At the r2SCAN+rVV10 level, triclinic C₁₆H₁₈CuN₄O₁₂ (P-1, no. 2) shows a volume per atom of 9 Å³/atom.